Simulation summary

Crystal  Method  Net Bader charge on the adsorbate [e]  Work function change on adsorption (one adsorbate per 1.11 nm²) [eV]  Highest harmonic wavenumber of the adsorbate [cm-1]
SiOH adsorbed on the Mo(321) surface  rev-vdW-DF2  -0.49  -0.26  3587